According to one-shot HSE06 on r²SCAN+rVV10 orbitals and geometries, a free-standing (100) film of 6 cation layers cut from polar orthorhombic (Pca21) ZrO2 (polar axis c, 1×2 cell, bare, doped with 1 Ta for Zr and 1 N for O per 51 Å² cell, dopants in the second cation layer) (remark: not checked against measurements; the doped film is only metastable) has a solution energy (taking up monoclinic TaON and giving off monoclinic ZrO2) of 0.359 eV per Ta.